First-principles data

compound, system, functional, remark, solute–vacancy binding energy for an adjacent Ru vacancy (positive = attraction) [eV], migration barrier into a neighboring Ru vacancy [eV]
Mo-for-Ru substitution in amorphous Ru50Ta50, mean over sites, PBEsol on r2SCAN geometries, not checked against measurements; a learned potential made the glass; only 2 sites gave a value; sites were chosen for an easy hop of the host's atom, -0.06, 0.40
Rh-for-Ru substitution in amorphous Ru50Ta50, mean over sites, PBEsol on r2SCAN geometries, not checked against measurements; a learned potential made the glass; only 2 sites gave a value; sites were chosen for an easy hop of the host's atom, 0.10, 0.70